First-principles data

According to PBEsol+D3(BJ), a two-dimensional structure of CuInTe₂ has an E_vac − E_VBM of 4.43 eV.
According to PBEsol+SOC, a two-dimensional structure of SnSSe (uniaxially strained by +2.4% along a shortest lattice vector, transverse dimensions unchanged) (remark: doubtful) has an E_vac − E_VBM of 6.39 eV.
According to DFT-PBE, a sheet of Mo2SSe3 (+1.6% uniaxial strain along a shortest lattice vector) (remark: doubtful) has an E_vac − E_VBM of 5.33 eV.
According to DFT (LDA), a two-dimensional structure of LiBiCl₄ has an E_vac − E_VBM of 7.36 eV.
At the LAK level, a two-dimensional structure of PbSe shows an E_vac − E_VBM of 4.48 eV.
At the PW91 level, a two-dimensional structure of PbTiCl₃I₃ (ε_biax = +0.8% in plane) (remark: doubtful) shows an E_vac − E_VBM of 6.14 eV.
At the DFT (LDA) level, a two-dimensional structure of MoPtSe₂Te₂ (remark: doubtful: this method may have relaxed the cell to another structure than the given one) shows an E_vac − E_VBM of 5.19 eV.
According to HSE06@PBE, a sheet of AlGa5Se6 (-0.75% biaxial strain in its plane) (remark: doubtful) has an E_vac − E_VBM of 6.27 eV.
According to DFT-PBEsol, a two-dimensional structure of WSeTe has an E_vac − E_VBM of 4.85 eV.
According to DFT-r2SCAN, a sheet of MoSTe (remark: doubtful) has an E_vac − E_VBM of 6.03 eV.
According to DFT-PBEsol, a two-dimensional structure of CuTe₂Br has an E_vac − E_VBM of 5.11 eV.
According to PBE+rVV10L, a two-dimensional structure of MgSnS₂ (uniaxial strain of +1% parallel to the shortest primitive vector) (remark: doubtful) has an E_vac − E_VBM of 6.12 eV.
At the DFT-PBE level, a two-dimensional structure of InGaSe₂ (ε_biax = -0.75% in plane) (remark: doubtful) shows an E_vac − E_VBM of 6.03 eV.
At the DFT-HSE06 level, a sheet of BN (+1% biaxial strain in its plane) shows an E_vac − E_VBM of 6.67 eV.
At the DFT-r2SCAN level, a two-dimensional structure of BiTeI (remark: doubtful) shows an E_vac − E_VBM of 5.84 eV.
According to DFT-r2SCAN, a two-dimensional structure of In₃TeSeS has an E_vac − E_VBM of 6.04 eV.
At the DFT-PBE level, a sheet of ZnGa2S4 shows an E_vac − E_VBM of 5.32 eV.
At the DFT-PBEsol level, a two-dimensional structure of PtSe₂ shows an E_vac − E_VBM of 5.73 eV.
At the HSE06@PBE level, a two-dimensional structure of Al₆Te₃SeS₂ (remark: doubtful) shows an E_vac − E_VBM of 5.89 eV.
At the DFT-PBEsol level, a two-dimensional structure of As₂Sb₂SeTe₅ (remark: doubtful) shows an E_vac − E_VBM of 4.77 eV.
According to DFT-PBEsol, a two-dimensional structure of WTe₂ has an E_vac − E_VBM of 4.70 eV.
At the DFT (LDA) level, a two-dimensional structure of Ga₃P₂N shows an E_vac − E_VBM of 5.07 eV.
According to DFT-PBEsol, a two-dimensional structure of LiGaSSe (remark: doubtful) has an E_vac − E_VBM of 5.70 eV.
At the HSE06@PBE level, a two-dimensional structure of GeSb₂Te₄ (remark: doubtful) shows an E_vac − E_VBM of 4.58 eV.
According to DFT-PBE, a sheet of MnBr2 has an E_vac − E_VBM of 6.02 eV.
At the DFT-PBEsol level, a sheet of GaTeCl shows an E_vac − E_VBM of 6.53 eV.
At the PBE0@PBE level, a two-dimensional structure of BiOI (uniaxial strain of +1% parallel to the shortest primitive vector) shows an E_vac − E_VBM of 7.20 eV.
According to DFT-PBEsol, a two-dimensional structure of PbSnAs₂ (remark: doubtful) has an E_vac − E_VBM of 4.34 eV.
According to SCAN, a two-dimensional structure of Sb₂S₃ has an E_vac − E_VBM of 6.09 eV.
At the DFT-HSE06 level, a two-dimensional structure of MoSe₂ shows an E_vac − E_VBM of 5.73 eV.
At the HSE06@PBE level, a two-dimensional structure of TaNbSe₂S₂I₄ (+0.75% in-plane uniaxial strain perpendicular to the shortest lattice vector) shows an E_vac − E_VBM of 5.38 eV.
According to DFT-HSE06, a sheet of ScSbTe3 has an E_vac − E_VBM of 5.41 eV.